Calculated properties

Calculations on neutral Ga<sub>i</sub> in CuAu-I ordered InGaAs<sub>2</sub> in P-4m2, tetragonal (32-atom supercell, referenced to the pure elements) with SCAN (remark: doubtful: it includes the strain energy of another functional's geometry) yield a formation enthalpy of 2.59 eV. With DFT-r2SCAN, we obtain for a neutral Rh vacancy in B20 RhSi in P213 (32-atom cell, Si-rich) (remark: doubtful) a formation enthalpy of 0.25 eV. Calculations on neutral Ta<sub>Nb</sub> in TaNbN<sub>2</sub> in Pmm2, orthorhombic (32-atom supercell, referenced to the pure elements) with AM05 (remark: doubtful: it includes the strain energy of another functional's geometry) yield a formation enthalpy of 0.01 eV. Calculations on a neutral S-on-Se antisite in CuGaSSe in I212121 (32-atom cell, from the pure elements) with PBE+D3(BJ) (remark: doubtful: it includes the strain energy of another functional's geometry) yield a formation enthalpy of -0.35 eV. With DFT-r2SCAN, we obtain for neutral H<sub>i</sub> in alpha-trisilicon tetranitride (supercell of 28 atoms, under silicon-rich conditions) (remark: doubtful: it includes the strain energy of another functional's geometry) a formation enthalpy of 4.42 eV. Calculations on neutral V<sub>Zr</sub> in zirconium triselenide in P2<sub>1</sub>/m, monoclinic (supercell of 32 atoms, under selenium-rich conditions) with DFT (LDA) (remark: doubtful: it includes the strain energy of another functional's geometry) yield a formation enthalpy of 2.32 eV. With MACE-MPA-0+D3(BJ) (machine-learned potential), we obtain for a neutral Mg vacancy in MgZnSi2O6 in R3 (40-atom cell, from the pure elements) a formation enthalpy of 7.25 eV. With MACE-MPA-0 (machine-learned potential), we obtain for neutral Rh<sub>Na</sub> in Na<sub>2</sub>LiRh<sub>3</sub>O<sub>6</sub> in C2/m, monoclinic (36-atom supercell, referenced to the pure elements) a formation enthalpy of 4.62 eV. With DFT-PBEsol, we obtain for neutral V<sub>Si</sub> in L12 trinickel silicide (supercell of 32 atoms, under silicon-rich conditions) a formation enthalpy of 4.08 eV. Calculations on a neutral Al interstitial in Ga2AlAs2Sb in P3m1 (24-atom cell, from the pure elements) with DFT (LDA) (remark: doubtful) yield a formation enthalpy of 2.09 eV. With PBE+D3(BJ), we obtain for neutral V<sub>Se</sub> (site 3 of 3) in MoWSSe<sub>3</sub> in P3m1, trigonal (24-atom supercell, referenced to the pure elements) a formation enthalpy of 3.03 eV. With DFT-PBEsol, we obtain for a neutral Hf vacancy (site 2 of 2) in Hf2Ta3NbC6 in Pm (24-atom cell, from the pure elements) a formation enthalpy of 6.63 eV.